Computed values

According to transition-state theory on HSE06-D3(BJ)//r2SCAN+rVV10, the reaction C4H9S* → C4H8 + S* + H* at a full inhibitor layer of butanethiol (bound by BuSH + OH* → C4H9S* + H2O; 3.8 per nm²) on OH-terminated monoclinic HfO2(-111) (2.3 terminal and 2.3 bridging OH nm⁻²) (1.31 nm² of surface per supercell) (remark: r2SCAN+rVV10 missed its lab check on layers' densities and losses; with estimated vibrations) has a log10 of the rate constant of the forward reaction in s⁻¹ (250 °C) of -14.3. According to transition-state theory on r2SCAN+rVV10, the reaction GaMe3 → GaMe2* + Me* (GaMe3 = trimethylgallium) at a full inhibitor layer of butanethiol (bound by BuSH → C4H9S* + ½ H2; 5.6 per nm²) on TiN(100) (clean surface) (at a gas pressure of 10 Pa, in a 1.78 nm² simulation cell) (remark: not checked against measurements; from a constrained structure, not a true saddle; its electronic state is in doubt; the final products' energy is unknown; the inhibitors move aside, over an unknown barrier; the reference layer relaxed to a lower form; with estimated vibrations) has a log10 of the net rate per site in s⁻¹, ignoring competing reactions (150 °C) of -37.6, a log10 of the net rate per site in s⁻¹, ignoring competing reactions (250 °C) of -30.7 and a log10 of the net rate per site in s⁻¹, ignoring competing reactions (350 °C) of -26.0.